crystal	space group	case	theory	remark	result
AlH(CH₃)₂* → AlH(CH₃)* + CH₃* on Al-terminated RuAl(100) with 6.5 CH₃ nm⁻² preadsorbed	-	periodic surface cell of 1.07 square nanometres	harmonic transition-state theory on rev-vdW-DF2	this method missed its lab check on clean surfaces' barriers; the layer rearranges into a higher form than its reference, and a lower one may exist	log₁₀ of the forward rate constant kf (s⁻¹) at 200 °C 2.5; log₁₀ of the forward rate constant kf (s⁻¹) at 300 °C 4.4; log₁₀ of the forward rate constant kf (s⁻¹) at 400 °C 5.8; common logarithm of the rate constant of the back reaction in s⁻¹ per site, at 300 °C and unit coverages 8.5; log10(sr) at 300 °C, with sr the reactive sticking coefficient without blocking by the layer -5.4
Mo	Im3̄m	ordered alloy with tin at a site fraction x = 1/16 on the molybdenum sublattice, neutral Mo₁₅Sn supercell, space group Pm-3m, uniaxial tension along [100], transverse stresses relaxed	DFT-r2SCAN	-	bond length d of the most stretched Mo–Mo pair at a tensile strain of 0% 3.235 Å; bond length d of the most stretched Mo–Mo pair at a tensile strain of 1% 3.271 Å; bond length d of the most stretched Mo–Mo pair at a tensile strain of 2.5% 3.326 Å; bond length d of the most stretched Mo–Mo pair at a tensile strain of 5% 3.420 Å; bond length d of the most stretched Mo–Mo pair at a tensile strain of 7.5% 3.516 Å; bond length d of the most stretched Mo–Mo pair at a tensile strain of 10% 3.615 Å
InP	-	Naᵢ, charge state +1	DFT-r2SCAN	-	isotropic on-site force constant of Na 5.6 eV/Å²
insertion channel of the gas-phase SiHCl + ScCl₃ reaction leading to Sc(SiHCl₂)Cl₂	-	-	ωB97X-D3(BJ)	a species has a lower isomer; the bond is only partly broken in the product	S(products) − S(reactants) at 298 K and 1 bar -155.2 J/(mol K); ΣZPE(products) − ΣZPE(reactants) 9.3 kJ mol⁻¹